formula	space group	functional	result
Pt₂ZrSi	Cmcm	r2SCAN	ρλ figure of merit along the worst transport axis 36.7 ×10⁻¹⁶ Ω m²
Y₂MgAu₂	P4/mbm	r2SCAN	450 nm reflectance 53 %; 550 nm reflectance 52 %; 633 nm reflectance 58 %; 650 nm reflectance 62 %
MnGaTeO₆	C2/c	HSE06	maximum magnitude of the atomic-sphere moment μ(Mn) 3.44 Bohr magnetons
LaNiPtSn₂	P2₁/m	r2SCAN	absolute value of eQV_zz/h at the nickel nucleus 8.78 MHz; Ni NQR frequency ν_NQR (highest line) 4.64 MHz